Computed values

orthorhombic BaPt5Au7 (space group Imm2, no. 44) by r²SCAN -> mean Bader basin volume V_Bader of Ba 22.2 Å³, mean Bader basin volume V_Bader of Pt 17.7 Å³, mean Bader basin volume V_Bader of Au 18.8 Å³
tetragonal BaRh2SnSb (space group P4/nmm, no. 129) by r²SCAN -> minimum rhodium–antimony bond distance d_min 2.67 Å, minimum rhodium–tin bond distance d_min 2.70 Å, minimum barium–rhodium bond distance d_min 3.52 Å
orthorhombic Ca2Pd5Sn3 (space group Cmc21, no. 36) by r²SCAN -> minimum palladium–tin bond distance d_min 2.59 Å, minimum calcium–palladium bond distance d_min 2.99 Å, minimum calcium–tin bond distance d_min 3.06 Å
PbSeO4 (space group P21/c) by r²SCAN -> mean Bader basin volume V_Bader of Pb 20.7 Å³, mean Bader basin volume V_Bader of Se 8.3 Å³, mean Bader basin volume V_Bader of O 15.4 Å³